[r²SCAN+rVV10] hydroxylated α-Al2O3(0001), with 15.3 bridging OH per nm², reaction O-H* + Al(acac)3 → O-Al(acac)2* + Hacac (first ligand exchange), 1.37 nm² cell (remark: crowded by its periodic images; other bonds change too): change in the cell's outward dipole (at the transition state, from the surface before the step) = 0.29 e Å, Hirshfeld charge of the reacting H atom (at the transition state) = 0.11 e, Hirshfeld charge of the reacting Al atom (at the transition state) = 0.45 e